Within r2SCAN+rVV10, KAs2 (C2/m) is found to have a G-modulus of 14.2 GPa, a modulus of elasticity of 36.2 GPa, a Poisson's coefficient ν of 0.28, a mass density of 3.68 g/cm^3, a K of 25.5 GPa and a Ranganathan–Ostoja-Starzewski anisotropy index of 1.9.